Simulation summary

## hexagonal Pd3Au3InAl2 [P-62m, no. 189]
DFT (r2SCAN) results
plasma frequency: 5.44 eV
RMS Fermi velocity: 9.04 ×10⁵ m/s
interconnect figure of merit ρλ: 15.9 ×10⁻¹⁶ Ω m²
plasma frequency along the direction where it is lowest: 5.29 eV
maximum plasma frequency: 5.73 eV
ρ0λ along the best axis: 13.3 ×10⁻¹⁶ Ω m²

## Sc3Ru2In3 [P-62m]
DFT (r2SCAN) results
plasma frequency: 3.78 eV
RMS Fermi velocity: 3.72 ×10⁵ m/s
interconnect figure of merit ρλ: 14.7 ×10⁻¹⁶ Ω m²
plasma frequency along the direction where it is lowest: 3.74 eV
maximum plasma frequency: 3.80 eV
ρ0λ along the best axis: 14.6 ×10⁻¹⁶ Ω m²